Relaxed structures from a DFT study of Ni(CH2CHCH2)Cp adsorbed on Al/Ni-terminated NiAl(110) precovered with 4.3 C2H5 per nm²

They can include metastable forms and reference structures, such as a clean host or a free molecule. Learned potentials proposed many of the starting structures, and made any amorphous part.

A slab (Al32C16H30Ni33), relaxed in rev-vdW-DF2 with the first 32 atoms held:
111
Lattice="9.9787 0 0 -3.3262 9.408 0 0 0 27.5" pbc="T T F"
Ni 0 0 6
Al 2.495 0 6
Ni 4.989 0 6
Al 7.484 0 6
Al -0.832 2.352 6
Ni 1.663 2.352 6
Al 4.158 2.352 6
Ni 6.652 2.352 6
Ni -1.663 4.704 6
Al 0.832 4.704 6
Ni 3.326 4.704 6
Al 5.821 4.704 6
Al -2.495 7.056 6
Ni 0 7.056 6
Al 2.495 7.056 6
Ni 4.989 7.056 6
Al 0.832 1.176 8.037
Ni 3.326 1.176 8.037
Al 5.821 1.176 8.037
Ni 8.316 1.176 8.037
Ni 0 3.528 8.037
Al 2.495 3.528 8.037
Ni 4.989 3.528 8.037
Al 7.484 3.528 8.037
Al -0.832 5.88 8.037
Ni 1.663 5.88 8.037
Al 4.158 5.88 8.037
Ni 6.653 5.88 8.037
Ni -1.663 8.232 8.037
Al 0.832 8.232 8.037
Ni 3.326 8.232 8.037
Al 5.821 8.232 8.037
Al -0.789 2.345 10.006
Ni 1.711 2.321 10.037
Al 0.853 4.683 10.018
Ni 3.347 4.654 10
Al 5.852 4.692 10.01
Ni 8.323 4.675 10.045
Ni -0.007 7.046 10.019
Al 2.518 7.043 10.027
Ni 5.036 0.004 10.105
Al 4.196 2.322 10.088
Ni 6.671 2.332 10.096
Al -2.459 7.055 10.116
Ni 5.058 7.055 10.093
Ni -3.303 9.37 10.11
Al -0.807 9.386 10.102
Al 4.187 9.38 10.07
Ni 8.401 1.236 11.909
Ni 1.668 5.824 11.942
Ni 0.047 3.513 11.951
Ni 5.035 3.609 11.961
Al 4.105 5.849 11.997
Ni 6.678 5.81 11.993
Ni 3.343 8.167 11.99
Al 0.873 1.186 12.111
Ni 3.362 1.159 12.056
Al 2.513 3.523 12.124
Al -0.773 5.841 12.097
Al 0.877 8.138 12.057
Al 5.858 1.136 12.246
Al 7.566 3.482 12.155
Ni -1.587 8.209 12.221
Al 5.878 8.172 12.273
C 6.439 4.291 13.782
H 3.642 8.511 13.814
H 3.637 1.341 13.91
H 6.449 5.402 13.928
C 4.762 1.216 14.04
H 5.367 4.034 13.96
C 4.751 8.374 14.001
C -1.644 8.416 14.256
H 5.027 9.366 14.405
H 5.005 2.19 14.488
H -1.008 9.277 14.505
H -2.663 8.715 14.553
H 4.502 6.317 14.71
H 1.515 8.506 14.682
H 2.261 5.106 14.821
H 7.259 2.567 14.895
C 7.267 3.668 14.934
H 8.322 3.98 14.89
H -1.864 6.341 14.932
H -0.183 6.895 14.889
H 0.593 2.994 14.976
C 4.973 0.117 15.088
C -1.217 7.215 15.1
C 4.859 7.293 15.082
H 5.896 7.153 15.425
H 5.993 0.162 15.499
C 2.41 4.233 15.454
C 1.502 3.118 15.562
H 4.267 0.227 15.929
H 6.858 3.976 15.913
H 4.243 7.539 15.966
H -1.269 7.458 16.181
C 3.45 4.023 16.386
C 2.037 2.173 16.496
H 4.275 4.699 16.597
H 1.604 1.211 16.757
C 3.206 2.761 17.052
H -0.857 5.059 17.078
Ni 1.591 3.999 17.432
H 3.841 2.323 17.819
C -0.259 4.599 17.868
H 0.969 6.391 18.217
H -0.736 3.767 18.396
C 0.76 5.357 18.506
C 1.652 4.614 19.328
H 2.565 5.085 19.697
H 1.273 3.786 19.936

A slab (Al32C16H30Ni33), relaxed in rev-vdW-DF2 with the first 32 atoms held:
111
Lattice="9.9787 0 0 -3.3262 9.408 0 0 0 27.5" pbc="T T F"
Ni 0 0 6
Al 2.495 0 6
Ni 4.989 0 6
Al 7.484 0 6
Al -0.832 2.352 6
Ni 1.663 2.352 6
Al 4.158 2.352 6
Ni 6.652 2.352 6
Ni -1.663 4.704 6
Al 0.832 4.704 6
Ni 3.326 4.704 6
Al 5.821 4.704 6
Al -2.495 7.056 6
Ni 0 7.056 6
Al 2.495 7.056 6
Ni 4.989 7.056 6
Al 0.832 1.176 8.037
Ni 3.326 1.176 8.037
Al 5.821 1.176 8.037
Ni 8.316 1.176 8.037
Ni 0 3.528 8.037
Al 2.495 3.528 8.037
Ni 4.989 3.528 8.037
Al 7.484 3.528 8.037
Al -0.832 5.88 8.037
Ni 1.663 5.88 8.037
Al 4.158 5.88 8.037
Ni 6.653 5.88 8.037
Ni -1.663 8.232 8.037
Al 0.832 8.232 8.037
Ni 3.326 8.232 8.037
Al 5.821 8.232 8.037
Al -0.807 2.338 10.001
Ni 1.67 2.357 10
Ni 6.684 2.368 10.033
Al 0.852 4.691 10.035
Al -2.45 7.047 10.025
Al 2.522 7.025 10.013
Ni 1.634 9.348 10.042
Al 4.166 9.389 10.024
Al 4.186 2.346 10.061
Ni 3.361 4.671 10.051
Al 5.84 4.688 10.099
Ni 8.318 4.691 10.091
Ni 0.035 7.06 10.105
Ni 5.063 7.066 10.094
Al -0.825 9.405 10.059
Ni 6.644 9.353 10.087
Ni 8.354 1.193 11.878
Ni -0.004 3.476 11.93
Ni 1.707 5.868 11.935
Ni -1.648 8.246 11.945
Ni 3.309 8.186 11.9
Al 5.859 1.106 12.002
Ni 3.359 1.177 11.954
Ni 6.687 5.981 11.958
Al 0.866 1.177 12.108
Ni 4.986 3.476 12.083
Al -0.748 5.818 12.139
Al 4.163 5.879 12.094
Al 2.488 3.499 12.159
Al 7.484 3.462 12.245
Al 0.887 8.214 12.49
Al 5.741 8.295 12.491
H 6.998 6.235 13.83
C -1.884 6.472 13.757
C 6.28 3.498 14.001
H 5.151 3.589 13.972
H -1.869 7.563 13.963
H 3.951 0.42 14.508
H 6.566 4.457 14.454
C 5.668 8.515 14.539
C 0.684 8.723 14.48
H 6.237 1.379 14.6
H 2.109 4.906 14.716
H 4.956 9.35 14.653
H -1.181 4.663 14.814
H -0.297 8.382 14.848
H 0.435 2.792 14.897
C -1.182 5.758 14.935
H 6.642 8.911 14.882
C 6.615 2.35 14.961
H -0.129 6.065 15.015
H 4.364 6.8 14.982
H 2.794 8.568 15.037
H 7.703 2.23 15.093
C 2.274 4.006 15.304
C 1.379 2.909 15.427
H 1.853 7.133 15.44
C 5.225 7.337 15.416
C 1.808 8.233 15.394
H 6.03 6.598 15.556
H -1.679 5.999 15.894
H 6.164 2.515 15.956
C 3.349 3.778 16.218
C 1.95 1.953 16.35
H 4.181 4.457 16.398
H 4.919 7.668 16.424
H 1.688 8.605 16.429
H 1.512 0.995 16.618
C 3.178 2.48 16.821
Ni 1.591 3.749 17.338
H 3.858 2.006 17.525
H -1.076 3.653 17.689
H 0.154 5.871 17.735
C -0.165 3.761 18.283
C 0.513 5.011 18.309
H 2.466 5.863 18.761
C 1.814 4.995 18.881
H -0.069 3.068 19.124
H 2.022 4.368 19.753

A slab (Al32C16H30Ni33), relaxed in rev-vdW-DF2 with the first 32 atoms held:
111
Lattice="9.9787 0 0 -3.3262 9.408 0 0 0 27.5" pbc="T T F"
Ni 0 0 6
Al 2.495 0 6
Ni 4.989 0 6
Al 7.484 0 6
Al -0.832 2.352 6
Ni 1.663 2.352 6
Al 4.158 2.352 6
Ni 6.652 2.352 6
Ni -1.663 4.704 6
Al 0.832 4.704 6
Ni 3.326 4.704 6
Al 5.821 4.704 6
Al -2.495 7.056 6
Ni 0 7.056 6
Al 2.495 7.056 6
Ni 4.989 7.056 6
Al 0.832 1.176 8.037
Ni 3.326 1.176 8.037
Al 5.821 1.176 8.037
Ni 8.316 1.176 8.037
Ni 0 3.528 8.037
Al 2.495 3.528 8.037
Ni 4.989 3.528 8.037
Al 7.484 3.528 8.037
Al -0.832 5.88 8.037
Ni 1.663 5.88 8.037
Al 4.158 5.88 8.037
Ni 6.653 5.88 8.037
Ni -1.663 8.232 8.037
Al 0.832 8.232 8.037
Ni 3.326 8.232 8.037
Al 5.821 8.232 8.037
Al 2.51 -0.001 10.019
Ni 1.679 2.341 10.001
Ni 6.641 2.335 9.999
Al -0.812 2.357 9.997
Al 0.847 4.699 10.027
Ni 3.353 4.651 10.024
Al 4.168 9.376 10.044
Al 4.182 2.343 10.074
Ni -1.635 4.723 10.06
Al 5.834 4.679 10.077
Al -2.459 7.048 10.064
Al 2.528 7.045 10.089
Ni 5.058 7.046 10.098
Ni 1.664 9.343 10.11
Ni 6.638 9.402 10.058
Ni 0.037 7.068 10.163
Ni 3.32 1.13 11.943
Ni 8.356 1.248 11.89
Ni 0.023 3.495 11.933
Ni -1.613 8.319 11.926
Al 7.508 3.478 12.038
Ni 1.673 5.79 11.956
Al 4.155 5.82 12.041
Ni 6.693 5.859 11.997
Ni 3.38 8.239 12.029
Al 0.856 1.187 12.142
Al 5.824 1.185 12.054
Al 2.483 3.477 12.128
Ni 5.001 3.505 12.2
Al -0.792 5.829 12.243
Al 5.857 8.242 12.224
Al 0.879 8.215 12.521
H 3.553 8.479 13.817
H 6.873 6.027 13.873
C -1.98 6.107 13.944
C 4.683 8.399 13.948
C 5.196 3.459 14.234
H -1.847 7.152 14.273
H 4.926 9.405 14.328
H 5.72 2.534 14.529
H 5.868 4.285 14.507
C 0.99 8.039 14.571
H 4.727 6.329 14.704
H 3.204 2.75 14.843
H 8.261 4.087 14.775
H 3.364 4.514 14.846
H 1.68 7.205 14.796
H -0.424 2.197 14.891
H -0.009 7.707 14.9
C 3.908 3.575 15.046
H 5.738 0.221 15.115
H 1.809 0.696 15.095
H 4.045 0.734 15.111
C -1.53 5.138 15.052
C 4.899 7.361 15.056
H -0.448 5.223 15.244
C 1.385 9.298 15.346
H 5.925 7.412 15.45
C -0.201 1.48 15.678
C 0.969 0.7 15.786
H 4.211 7.536 15.902
H 7.914 5.335 15.998
H 4.137 3.55 16.129
H 1.343 9.139 16.44
C 8.957 1.197 16.83
H 7.989 1.65 17.038
C -2.451 9.333 17.003
H 2.061 4.153 17.175
H -1.694 8.639 17.364
Ni 0.775 1.929 17.527
C 9.592 0.181 17.611
H 3.405 2.175 18.029
C 1.705 3.541 18.008
H -0.322 4.336 18.002
C 2.447 2.427 18.491
C 0.365 3.631 18.475
H 5.879 9.137 18.52
H 2.323 2.093 19.525
H 0.123 3.359 19.507

A slab (Al32C16H30Ni33), relaxed in rev-vdW-DF2 with the first 32 atoms held:
111
Lattice="9.9787 0 0 -3.3262 9.408 0 0 0 27.5" pbc="T T F"
Ni 0 0 6
Al 2.495 0 6
Ni 4.989 0 6
Al 7.484 0 6
Al -0.832 2.352 6
Ni 1.663 2.352 6
Al 4.158 2.352 6
Ni 6.652 2.352 6
Ni -1.663 4.704 6
Al 0.832 4.704 6
Ni 3.326 4.704 6
Al 5.821 4.704 6
Al -2.495 7.056 6
Ni 0 7.056 6
Al 2.495 7.056 6
Ni 4.989 7.056 6
Al 0.832 1.176 8.037
Ni 3.326 1.176 8.037
Al 5.821 1.176 8.037
Ni 8.316 1.176 8.037
Ni 0 3.528 8.037
Al 2.495 3.528 8.037
Ni 4.989 3.528 8.037
Al 7.484 3.528 8.037
Al -0.832 5.88 8.037
Ni 1.663 5.88 8.037
Al 4.158 5.88 8.037
Ni 6.653 5.88 8.037
Ni -1.663 8.232 8.037
Al 0.832 8.232 8.037
Ni 3.326 8.232 8.037
Al 5.821 8.232 8.037
Al -0.788 2.344 10.006
Ni 1.712 2.321 10.037
Al 0.854 4.683 10.018
Ni 3.348 4.654 10
Al 5.853 4.692 10.009
Ni 8.324 4.675 10.044
Ni -0.007 7.046 10.02
Al 2.519 7.042 10.027
Ni 5.037 0.003 10.105
Al 4.197 2.321 10.088
Ni 6.672 2.331 10.096
Al -2.459 7.055 10.116
Ni 5.059 7.054 10.093
Ni -3.302 9.37 10.11
Al -0.806 9.385 10.102
Al 4.187 9.38 10.07
Ni 8.403 1.235 11.909
Ni 1.669 5.823 11.942
Ni 0.048 3.513 11.951
Ni 5.036 3.608 11.96
Al 4.106 5.848 11.997
Ni 6.679 5.809 11.994
Ni 3.344 8.165 11.99
Al 0.874 1.185 12.112
Ni 3.364 1.159 12.056
Al 2.514 3.522 12.124
Al -0.772 5.841 12.097
Al 0.878 8.138 12.057
Al 5.861 1.135 12.246
Al 7.567 3.481 12.154
Ni -1.584 8.209 12.221
Al 5.879 8.172 12.274
C 6.443 4.293 13.781
H 3.646 8.505 13.818
H 3.641 1.341 13.911
H 6.452 5.404 13.927
C 4.766 1.217 14.04
H 5.372 4.035 13.962
C 4.756 8.37 14.005
C -1.641 8.418 14.256
H 5.03 9.363 14.409
H 5.01 2.191 14.488
H -1.006 9.28 14.505
H -2.661 8.716 14.553
H 4.511 6.313 14.715
H 1.52 8.506 14.683
H 2.322 5.095 14.826
H 7.264 2.57 14.897
C 7.274 3.672 14.931
H 8.33 3.981 14.882
H -1.859 6.344 14.932
H -0.179 6.899 14.889
H 0.614 3.015 14.968
C 4.978 0.117 15.089
C -1.213 7.218 15.101
C 4.867 7.29 15.086
H 5.904 7.152 15.428
H 5.999 0.163 15.499
C 2.448 4.22 15.462
C 1.519 3.125 15.564
H 4.273 0.228 15.931
H 6.871 3.984 15.912
H 4.252 7.536 15.971
H -1.265 7.461 16.182
C 3.47 3.997 16.412
C 2.024 2.173 16.51
H 4.304 4.66 16.633
H 1.57 1.22 16.769
C 3.197 2.74 17.078
H -0.855 5.043 17.064
Ni 1.602 4.012 17.433
H 3.814 2.293 17.855
C -0.25 4.61 17.862
H 0.966 6.421 18.153
H -0.718 3.79 18.416
C 0.767 5.394 18.473
C 1.67 4.681 19.309
H 2.582 5.171 19.657
H 1.302 3.869 19.944

A slab (Al32C16H30Ni33), relaxed in rev-vdW-DF2 with the first 32 atoms held:
111
Lattice="9.9787 0 0 -3.3262 9.408 0 0 0 27.5" pbc="T T F"
Ni 0 0 6
Al 2.495 0 6
Ni 4.989 0 6
Al 7.484 0 6
Al -0.832 2.352 6
Ni 1.663 2.352 6
Al 4.158 2.352 6
Ni 6.652 2.352 6
Ni -1.663 4.704 6
Al 0.832 4.704 6
Ni 3.326 4.704 6
Al 5.821 4.704 6
Al -2.495 7.056 6
Ni 0 7.056 6
Al 2.495 7.056 6
Ni 4.989 7.056 6
Al 0.832 1.176 8.037
Ni 3.326 1.176 8.037
Al 5.821 1.176 8.037
Ni 8.316 1.176 8.037
Ni 0 3.528 8.037
Al 2.495 3.528 8.037
Ni 4.989 3.528 8.037
Al 7.484 3.528 8.037
Al -0.832 5.88 8.037
Ni 1.663 5.88 8.037
Al 4.158 5.88 8.037
Ni 6.653 5.88 8.037
Ni -1.663 8.232 8.037
Al 0.832 8.232 8.037
Ni 3.326 8.232 8.037
Al 5.821 8.232 8.037
Al -0.811 2.336 10.03
Ni 1.701 2.32 10.041
Al 0.848 4.678 9.997
Al 5.855 4.698 10.029
Ni 8.319 4.681 10.04
Al 2.503 7.041 10.047
Ni -0.034 7.054 10.008
Ni -3.297 9.396 10.029
Al 4.181 9.397 10.008
Ni 5.008 0.021 10.058
Al 4.182 2.346 10.09
Ni 6.657 2.33 10.101
Ni 3.383 4.725 10.104
Ni 4.994 6.998 10.112
Al -2.483 7.062 10.097
Al -0.818 9.39 10.105
Ni 8.334 1.135 11.947
Ni 0.031 3.516 11.941
Ni 1.599 5.811 11.909
Ni 3.38 8.278 11.9
Ni 5.019 3.637 11.967
Ni 6.668 5.862 12.002
Al 0.863 8.155 12.029
Al 0.831 1.18 12.112
Ni 3.349 1.165 12.059
Al 2.494 3.522 12.083
Al 7.562 3.47 12.132
Al -0.804 5.851 12.095
Al 5.859 8.232 12.1
Ni -1.632 8.216 12.225
Al 5.845 1.119 12.272
Al 4.079 5.937 12.413
C 6.436 4.248 13.735
H 3.551 1.353 13.939
H 5.354 3.985 13.886
H 6.43 5.357 13.903
C 4.672 1.206 14.016
C -1.842 8.469 14.25
H 3.386 7.47 14.277
C 3.669 6.404 14.381
H 4.966 2.162 14.472
H -2.887 8.714 14.511
H -1.261 9.362 14.527
H 2.716 5.889 14.607
H 1.315 8.49 14.611
H 0.338 3.058 14.709
H 7.299 2.528 14.832
C 7.23 3.626 14.911
H 8.262 4.008 14.935
H -2.014 6.394 14.933
H -0.348 6.99 14.9
C 4.918 0.071 15.016
H 2.939 3.666 15.077
C -1.39 7.284 15.102
H 5.984 0.007 15.289
H 5.597 6.789 15.363
C 0.957 2.749 15.55
C 4.638 6.279 15.557
C 2.322 3.055 15.732
H 4.867 5.231 15.806
H 4.332 0.217 15.941
H 6.754 3.873 15.877
H -1.462 7.537 16.178
H 4.214 6.738 16.469
C 0.519 1.973 16.69
H -0.487 1.585 16.835
H 0.928 6.361 16.946
C 2.73 2.495 16.994
H -1.212 5.042 17.294
H 3.724 2.575 17.429
Ni 1.188 3.816 17.38
C 1.631 1.763 17.551
C 0.82 5.659 17.779
C -0.371 4.908 17.978
H 2.931 5.635 18.319
H 1.637 1.198 18.479
C 1.939 5.242 18.551
H -0.632 4.556 18.981
H 1.798 4.903 19.582

A slab (Al32C8H20Ni32), relaxed in rev-vdW-DF2 with the first 32 atoms held:
92
Lattice="9.9787 0 0 -3.3262 9.408 0 0 0 27.5" pbc="T T F"
Ni 0 0 6
Al 2.495 0 6
Ni 4.989 0 6
Al 7.484 0 6
Al -0.832 2.352 6
Ni 1.663 2.352 6
Al 4.158 2.352 6
Ni 6.652 2.352 6
Ni -1.663 4.704 6
Al 0.832 4.704 6
Ni 3.326 4.704 6
Al 5.821 4.704 6
Al -2.495 7.056 6
Ni 0 7.056 6
Al 2.495 7.056 6
Ni 4.989 7.056 6
Al 0.832 1.176 8.037
Ni 3.326 1.176 8.037
Al 5.821 1.176 8.037
Ni 8.316 1.176 8.037
Ni 0 3.528 8.037
Al 2.495 3.528 8.037
Ni 4.989 3.528 8.037
Al 7.484 3.528 8.037
Al -0.832 5.88 8.037
Ni 1.663 5.88 8.037
Al 4.158 5.88 8.037
Ni 6.653 5.88 8.037
Ni -1.663 8.232 8.037
Al 0.832 8.232 8.037
Ni 3.326 8.232 8.037
Al 5.821 8.232 8.037
Al -0.805 2.338 10.005
Ni 1.67 2.356 9.997
Ni 6.683 2.367 10.03
Al 0.853 4.689 10.035
Ni 3.365 4.672 10.049
Al -2.449 7.046 10.025
Al 2.522 7.024 10.017
Ni 1.635 9.351 10.041
Al 4.168 9.389 10.019
Al 4.184 2.35 10.061
Al 5.841 4.688 10.101
Ni 8.32 4.686 10.095
Ni 0.038 7.059 10.108
Ni 5.066 7.064 10.095
Al -0.825 9.407 10.059
Ni 6.645 9.353 10.091
Ni 8.351 1.188 11.877
Ni -0.004 3.477 11.936
Ni 1.706 5.861 11.936
Ni -1.649 8.248 11.94
Ni 3.321 8.194 11.896
Al 5.855 1.112 11.998
Ni 3.356 1.185 11.952
Ni 6.693 5.977 11.961
Al 0.867 1.184 12.117
Ni 4.979 3.483 12.087
Al -0.749 5.82 12.134
Al 4.16 5.88 12.099
Al 2.478 3.506 12.156
Al 7.482 3.457 12.242
Al 0.882 8.22 12.454
Al 5.754 8.289 12.485
H 7.01 6.207 13.849
C -1.874 6.445 13.767
C 6.274 3.487 13.993
H 5.15 3.626 13.961
H -1.855 7.531 13.992
H 4.006 0.359 14.532
H 6.59 4.428 14.46
C 5.69 8.538 14.525
C 0.732 8.665 14.459
H 6.192 1.355 14.55
H 4.954 9.354 14.631
H -1.147 4.61 14.767
H -0.236 8.307 14.842
C 6.563 2.318 14.942
C -1.147 5.702 14.915
H 2.857 8.503 14.933
H 6.652 8.975 14.85
H -0.093 6.007 14.979
H 4.474 6.764 15.008
H 7.643 2.19 15.11
H 1.951 7.027 15.251
C 1.89 8.126 15.298
C 5.297 7.366 15.432
H 6.139 6.682 15.612
H 6.077 2.469 15.922
H -1.623 5.921 15.887
H 4.956 7.715 16.421
H 1.8 8.414 16.361
